the reactant complex of the gas-phase ligand exchange Rh(hfac)(CO)2 + AlH(CH3)2 → RhH(CO)2 + Al(hfac)(CH3)2 (singlet; hfac: hexafluoroacetylacetonate) was studied in r2SCAN-D4//ωB97X-D3(BJ) (remark: not checked against measurements), where its enthalpy relative to the separated reactants at 298 K equals -91.0 kJ/mol.

gaseous AlMe(OEt) (name: ethoxo(methyl)aluminium) was studied in binary-encounter-Bethe (BEB) theory on G0W0 levels//ωB97X-D3(BJ) (remark: this method missed its lab check), where its maximum total EI cross section equals 14.4 Å².